Simulation summary

- PdAu5Sn8 (space group I-4, No. 82): r2SCAN meta-GGA electrons per atom (filled shells, Pd 4d) 9.3, band centre from the Fermi level (filled shells, Pd 4d) -3.21 eV, electrons per atom (filled shells, Au 5d) 9.6, band centre from the Fermi level (filled shells, Au 5d) -4.85 eV, electrons per atom (filled shells, Sn 5s) 1.7, band centre from the Fermi level (filled shells, Sn 5s) -6.77 eV
- FeTi6S12 (space group C2/m): r2SCAN meta-GGA site moments (Fe) 3.27 μB
- AuZr2S4 (space group Fd-3m, No. 227): r2SCAN meta-GGA states at Fermi level with spin-orbit coupling 0.48 per eV per atom
- Cs3AgF6 (space group I4/mmm, No. 139): r2SCAN meta-GGA volume 22.0 Å³ per atom
- CoPt4Be (space group P4/mmm, No. 123): r2SCAN meta-GGA states at the Fermi level per eV per atom of its element (Co 3d) 1.23, states at the Fermi level per eV per atom of its element (Pt 5d) 0.43
- Ca3Cr3N5 (space group P-1, No. 2): r2SCAN meta-GGA states at the Fermi level 0.23 per eV per atom
- Rh6CuZn5 (space group Immm, No. 71): r2SCAN meta-GGA volume 13.2 Å³ per atom
- Sr4ZnSn (space group P-1, No. 2): r2SCAN meta-GGA nearest neighbours (Zn–Zn) 2.57 Å, nearest neighbours (Sr–Zn) 3.29 Å, nearest neighbours (Sr–Sn) 3.39 Å
- AgNi(CO3)2 (space group C2/c): r2SCAN+U elastic constant (C44) 29.3 GPa, elastic constant (C55) 51.1 GPa, elastic constant (C66) 38.2 GPa, elastic constant (C15) 23.7 GPa, elastic constant (C25) 12.7 GPa, elastic constant (C35) 45.1 GPa
- SrRuGa (space group P4/nmm): r2SCAN meta-GGA absorption of a small sphere in water (400 to 700 nm) 16 μm²/μm³, absorption of a small sphere in water (700 to 1350 nm) 5.2 μm²/μm³
- Sr4Ca3Sn3N2 (space group Cmmm, No. 65): HSE06 hybrid DFT theoretical band gap with spin-orbit coupling 0.00 eV
- CsLiSnCl6 (space group P312, No. 149): r2SCAN+rVV10 volume 31.2 Å³ per atom